Computed values

methylated amorphous SiO2 with 2.8 Si-CH3/nm² and 1.4 OH/nm² (model of SiOCH), (tert-butyl)(dimethylamino)dimethylsilane adsorbed, 1.45 nm² supercell, gas pressure 10 Pa by transition-state theory on ωB97M-V//r2SCAN+rVV10 (remark: not checked against measurements; one patch of a glass that a learned potential made; the slab may have a lower form) => common logarithm of the fraction of sites occupied by the intact molecule at equilibrium at 250 °C, disregarding reactions -7.6
amorphous Al2O3 with 7.2 OH per nm², tricarbonyl(cycloheptatriene)molybdenum adsorbed on a full inhibitor layer of (dimethylamino)trimethylsilane (bound by SiMe3(NMe2) + H* → SiC3H9* + C2H7N; 2.7 per nm²), less one molecule per cell,, 1.11 nm² cell, gas at 10 Pa by transition-state theory on HSE06-D3(BJ)//r2SCAN+rVV10 (remark: not checked against measurements; one patch of a glass that a learned potential made; the slab has a lower form; with estimated vibrations) => common logarithm of the fraction of sites occupied by the intact molecule at equilibrium at 250 °C, disregarding reactions -6.2
clean W(110) surface, MoO2Cl2 adsorbed on a full inhibitor layer of butanethiol (bound by BuSH → C4H9* + S* + ½ H2; 2.7 per nm²), less one molecule per cell,, 1.48 nm² supercell, gas pressure 10 Pa by transition-state theory on r2SCAN+rVV10 (remark: not checked against measurements; with estimated vibrations) => common logarithm of the fraction of sites occupied by the intact molecule at equilibrium at 400 °C, disregarding reactions 0.0
a-HfO2 with a surface OH coverage of 6.7 per nm², (cyclopentadienyl)tris(dimethylamido)hafnium adsorbed on a full inhibitor layer of butanethiol (bound by BuSH + OH* → C4H9S* + H2O; 3.3 per nm²), 1.19 nm² supercell, gas pressure 10 Pa by transition-state theory on HSE06-D3(BJ)//r2SCAN+rVV10 (remark: not checked against measurements; one patch of a glass that a learned potential made; with estimated vibrations) => common logarithm of the fraction of sites occupied by the intact molecule at equilibrium at 250 °C, disregarding reactions -7.6
clean Ru(0001) surface, (cyclopentadienyl)tris(dimethylamido)hafnium adsorbed on a full inhibitor layer of isopropanol (bound by iPrOH → C3H7O* + ½ H2; 3.8 per nm²), 1.57 nm² supercell, gas pressure 10 Pa by transition-state theory on rev-vdW-DF2//r2SCAN+rVV10 (remark: not checked against measurements; with estimated vibrations) => common logarithm of the fraction of sites occupied by the intact molecule at equilibrium at 250 °C, disregarding reactions -10.9
clean TiN (100) facet, ethanol adsorbed, 1.16 nm² supercell, gas pressure 10 Pa by transition-state theory on rev-vdW-DF2//r2SCAN+rVV10 (remark: not checked against measurements) => common logarithm of the fraction of sites occupied by the intact molecule at equilibrium at 250 °C, disregarding reactions -5.7
clean Cu(111) surface, H2O adsorbed on a full inhibitor layer of ethanol (bound by EtOH → C2H5O* + ½ H2; 4.7 per nm²), 1.48 nm² supercell, gas pressure 10 Pa by transition-state theory on optB88-vdW//r2SCAN+rVV10 (remark: r2SCAN+rVV10 missed its lab check on layers' densities and losses; includes a rearrangement of the surface) => common logarithm of the fraction of sites occupied by the intact molecule at equilibrium at 250 °C, disregarding reactions -8.2
β-Si3N4(0001) with 6.0 OH/nm² and 6.0 NH/nm², acetic acid adsorbed, 1.50 nm² supercell, gas pressure 10 Pa by transition-state theory on rev-vdW-DF2//r2SCAN+rVV10 (remark: not checked against measurements; the slab has a lower form) => common logarithm of the fraction of sites occupied by the intact molecule at equilibrium at 250 °C, disregarding reactions -6.2
clean Mo(110) surface, trimethylgallium adsorbed on a full inhibitor layer of aniline (bound by aniline → C6H6N* + ½ H2; 2.6 per nm²), 1.54 nm² supercell, gas pressure 10 Pa by transition-state theory on rev-vdW-DF2//r2SCAN+rVV10 (remark: not checked against measurements; with estimated vibrations) => common logarithm of the fraction of sites occupied by the intact molecule at equilibrium at 250 °C, disregarding reactions -7.1